C2HCsN8 in Pc by r2SCAN + SOC => spin splitting of the valence band 0.00 meV, magnitude of the conduction-band spin splitting 0.00 meV
Ba2Ag in C2/m by r2SCAN => elastic constant C46 -1.2 GPa
CaPd4Sn2 in I4/mcm by r2SCAN => formation energy per atom -0.67 eV atom⁻¹
C11H6As2Fe3O9 in Cmc21 by r2SCAN+rVV10 => E_hull 315 meV/atom, cohesion energy 5.21 eV atom⁻¹, volumetric mass density 2.41 g/cm³
Ag2Cr3NbS8 in P2221 by HSE06 => calculated E_gap 0.68 eV
Ti6Co5Pd in Immm by r2SCAN => saturation magnetization 0.37 T, spin polarization P at the Fermi energy 34 %
CsRb2UCl6 in P2_1/c by r2SCAN+U => E_hull 27 meV/atom, volumetric mass density 3.33 g/cm³
LaIrZn in Pnma by r2SCAN => ε″ (interband, 3 eV) 15, ε″ (interband, 5 eV) 7.9
Rb3BaZn2F9 in P-3m1 by r2SCAN => conduction-band density-of-states effective mass 0.51 m0, conduction band effective density of states N_c at room temperature 9.1e+18 per cm³, CB1–CB2 separation 1.73 eV, m_h* 1.9 m0, hole DOS effective mass 3.2 m0, valence band effective density of states N_v at room temperature 1.4e+20 per cm³
RbSrCrO4 in P2_1/m by r2SCAN+U => formation energy per atom -2.39 eV atom⁻¹
MnCo2GaN in P4/mmm by r2SCAN => wavelength of the reflectance dip 500 nm, reflectance at the dip minimum 36 %
Sr2MgCu3Sb4 in P-4m2 by r2SCAN => plasma frequency ω_p 4.44 eV, rms electron group velocity at E_F 13.8 ×10⁵ m/s, electrical resistivity times electron MFP 34.6 ×10⁻¹⁶ Ω m², smallest intraband plasma frequency 0.42 eV, highest plasma frequency ω_p in any direction 5.42 eV, electrical resistivity times electron mean free path (ρ·λ) for transport along the best axis 23.2 ×10⁻¹⁶ Ω m²